{"formula": "the aqueous cleavage of the Si-H bond of SiH(SiH3)2-H (a cluster model of silicon) by OH⁻", "case": "4 further explicit waters, etchant at 1 mol/L, associative path", "xc": "ωB97M-V/SMD//B3LYP-D4", "remark": "this method missed its lab check; in ωB97M-V/SMD it lies below a neighboring minimum, so is no barrier from that side", "Gibbs free energy of TS3 (H transfer) relative to the separated reactants at 25 °C [kJ/mol]": 54.7}
{"formula": "clean AlN(10-10)", "case": "surface Al atom (bonded to 3 N, and to C of the adsorbate; 0.1 Å above the adsorbate-free surface's top heavy atom; one of 2 alike) beside reacted GaMe3 (split into CH3Ga (on Al and N) and 2 × CH3 (on Al)), coverage 1.08 × 10¹⁴ cm⁻²", "xc": "r²SCAN ΔSCF on r²SCAN+rVV10 geometries", "remark": "its lab check passed, but had no case like this; its calibration, in a metal, may not carry over; other products may be lower", "Al 2p3/2 core-electron binding energy (CEBE) from the adsorbate-free substrate's vacuum level on a scale anchored to one measured line [eV]": 77.49}
{"formula": "antiparallel bilayer of HfSe2 on GaSe sliding from AbbA BaC to AbbA CbA stacking", "case": "stacking written from the bottom layer up, anion sites capitalized, lattice mismatch fully accommodated by strain", "xc": "optB86b-vdW", "remark": "not checked against measurements", "in-plane lattice parameter a [Å]": 3.751, "change in the vacuum-to-vacuum electric potential difference, top minus bottom [mV]": -39.0, "2D ferroelectric polarization (half the magnitude of the out-of-plane dipole change per area on switching) [pC/m]": 0.173}
{"formula": "breakdown of Ti(NH3)Br already adsorbed on N/Ti-terminated TiN(100) into TiBr* and NH3*", "xc": "harmonic transition-state theory on RPBE//rev-vdW-DF2", "remark": "a lower minimum than the products' lies just after the saddle", "base-10 logarithm of the per-site reverse rate constant in s⁻¹ at 300 °C and unit coverages": 10.9}
{"formula": "pair of neutral H and V atoms in vacuum", "case": "lowest-energy state found, classical scattering from the repulsive branch, as a function of c.m. collision energy", "xc": "scalar-relativistic ωB97M-V", "remark": "not checked against measurements", "transport cross-section σ_tr at E = 100 eV [Å²]": 0.783, "transport cross-section σ_tr at E = 300 eV [Å²]": 0.354, "transport cross-section σ_tr at E = 1000 eV [Å²]": 0.113, "transport cross-section σ_tr at E = 3000 eV [Å²]": 0.0309}
{"formula": "gas-phase dissociative ionization e⁻ + LaCl3(NCMe) → LaCl2(NCMe) + Cl⁺ + 2 e⁻", "case": "NCMe: acetonitrile", "xc": "B2GP-PLYP-D3(BJ)//ωB97X-D3(BJ)", "remark": "not checked against measurements", "0 K thermochemical threshold energy [eV]": 18.06}
{"formula": "amorphous Al2SiO5", "case": "reaction Si-O + NH3 → Si-NH2 + H-O of one molecule with one Si-O bond, at one 1.61 Å bond picked for a low transition state, with the attacked Si bonded to 4 O, and the leaving O to 1 Si and 1 Al at an angle of 122° to the bond, in the product", "xc": "r²SCAN+rVV10", "remark": "a learned potential made the glass; other bonds change too; the attacked bond doesn't fully break", "Si–O distance (attacked atom to leaving atom) [Å]": 1.75, "Si–N distance (attacked atom to the molecule's N) [Å]": 1.99, "d(N_molecule–H_transferred) [Å]": 2.30, "internuclear distance r from the migrating H to the leaving-group O [Å]": 0.97}
{"formula": "the reaction MoO(OH)F2* → MoOF2* + OH* on Mo(110)", "xc": "optB88-vdW//rev-vdW-DF2", "remark": "the same calculation in rev-vdW-DF2 missed its lab check; the saddle has no imaginary mode on a rigid slab", "forward activation barrier from the adsorbed reactant [eV]": 0.42}